Within r2SCAN+rVV10, monoclinic Cl2 O2 W1 (#9) is found to have a modulus of rigidity (G) of 18 GPa and an E-modulus of 47 GPa.
Within r2SCAN, trigonal Li6 Mg1 Pb2 (#156) (no spin) is found to have a modulus of rigidity (G) of 25 GPa and an E-modulus of 58 GPa.
orthorhombic B4 Re1 V3 (#25) was studied in r2SCAN, where its modulus of rigidity (G) equals 234.2 GPa and its E-modulus equals 563 GPa.
Ni2B (I4/mcm) was studied in r2SCAN, where its modulus of rigidity (G) equals 114 GPa and its E-modulus equals 300 GPa.
EuNi2P2 (I4/mmm) was studied in r2SCAN, where its modulus of rigidity (G) equals 78 GPa and its E-modulus equals 192 GPa.
monoclinic K2 N2 O8 Ti5 (#8) was studied in r2SCAN+rVV10, where its modulus of rigidity (G) equals 53 GPa and its E-modulus equals 132 GPa.
Within r2SCAN+rVV10, stannite Cu2HgGeTe4 is found to have a modulus of rigidity (G) of 22 GPa and an E-modulus of 59 GPa.
Within PBE, tetragonal Os1 Ta1 (#123) is found to have a modulus of rigidity (G) of 95.6 GPa and an E-modulus of 258 GPa.
beta-MnO2 (#136) was studied in PBE, where its modulus of rigidity (G) equals 103.1 GPa and its E-modulus equals 268 GPa.
VCrP (P4/nmm) was studied in PBE, where its modulus of rigidity (G) equals 95 GPa and its E-modulus equals 248 GPa.
SrRu2As2 (I4/mmm) was studied in PBE, where its modulus of rigidity (G) equals 41 GPa and its E-modulus equals 103 GPa.
Within r2SCAN, orthorhombic Os6 Pd1 Re3 (#38) is found to have a modulus of rigidity (G) of 231 GPa and an E-modulus of 579 GPa.